formula & symmetry & case & theory & vacuum work function [eV] \\
\hline
hexagonal PrFeCo$_{4}$(11$\bar{2}$0) surface & #187 & - & r2SCAN & 3.8 \\
MnOs & Pm-3m & (210) surface & r2SCAN & 4.4 \\